DFT results

Within r²SCAN+rVV10, one adsorbed Pb atom on an Al(100) substrate is found to have an adatom–Al bond length (shortest) at the most stable site of 2.92 Å, an adsorption height at the most stable site, measured from the clean surface's topmost atom of 2.08 Å and an absolute Hirshfeld spin moment of the adatom at its most stable site of 0.00 μB.